Crystal	Space group	Case	Theory	Density of states within about 0.4 eV of the Fermi level [states/eV per atom]
La2ScPt4Ga3	P-4m2	neutral Pt vacancy (site 2 of 3), 30-atom cell	HSE06	0.519
Ta2GaC MAX phase	P6_3/mmc, hexagonal	Sn_Ga, site fraction 1/8	LDA	0.377